First-principles data

Formula & Symmetry & Theory & Result \\
\hline
Y2Mo2O7 pyrochlore & - & HSE06 & mean density of states in a window of roughly ±0.4 eV centred on E_F 0.040 states/eV per atom; spin polarisation of the electronic states near the Fermi level 100 %; max. atomic spin moment m_s 1.298 μB \\
IrCoGe4 & P4/mmm & HSE06 & mean density of states in a window of roughly ±0.4 eV centred on E_F 0.294 states/eV per atom \\